Calculated properties

With hybrid DFT (HSE06), we obtain for Br3H4MgN (space group P63, #173) a computed smallest direct band-gap energy E_g,dir of 5.47 eV and a bandgap calculated with spin–orbit coupling (SOC) of 5.36 eV. With DFT (r2SCAN), we obtain for AcLi2N4Re (space group Pmn21, #31) a VB1–VB2 splitting of 0.00 eV.